Simulation summary

Ru(0001) surface with a 1/4 ML p(2×2) oxygen adlayer in hcp hollow sites, Cl atom (in Cl2Ge; bonded to Ge) of reacted GeCl4 (split into Cl2Ge (on O and Ru) and 2 × Cl (on Ru)), adsorbed at a surface density of 0.99 × 10¹⁴ per cm²; RPBE ΔSCF on r²SCAN+rVV10 geometries (remark: its lab check passed, but had no case like this; other products may be lower); Cl 2p3/2 core-level binding energy relative to E_F (calibrated against one experimental peak): 198.52 eV
Mo(110), with half a layer of O in threefold hollows (2×1), Cl atom (bonded to 3 Mo of the surface) of reacted MoOCl4 (split into Cl3MoO (on Mo and O) and Cl (on Mo)), coverage 0.89 per nm²; r²SCAN ΔSCF on r²SCAN+rVV10 geometries (remark: its lab check passed, but had no case like this; other products may be lower); Cl 2p3/2 core-level binding energy relative to E_F (calibrated against one experimental peak): 198.88 eV
hydroxylated α-Al2O3(0001) (15.3 bridging OH/nm²), Cl atom (in C3H7Cl2Si; bonded to Si; accepting an H bond from O; one of 2 alike) of the adsorbed product of the step O-H* + Si(nPr)Cl3 → O-Si(nPr)Cl2* + HCl, adsorbed at a surface density of 0.73 × 10¹⁴ per cm²; r²SCAN ΔSCF on r²SCAN+rVV10 geometries (remark: its lab check passed, but had no case like this; the product may have lower forms); chlorine 2p3/2 ionisation energy referred to the adsorbate-free surface's vacuum level after calibration against a single measured line: 203.93 eV
bare NiSi(010), in the setting Pnma, whose b is the shortest axis, Cl atom (bonded to Zr) of intact adsorbed ZrCl4, coverage 0.89 per nm²; r²SCAN ΔSCF on r²SCAN+rVV10 geometries (remark: its lab check passed, but had no case like this; the thin slab distorts; the surface is metastable, as it has a lower form; a bond of the surface opens); Cl 2p3/2 core-level binding energy relative to E_F (calibrated against one experimental peak): 198.19 eV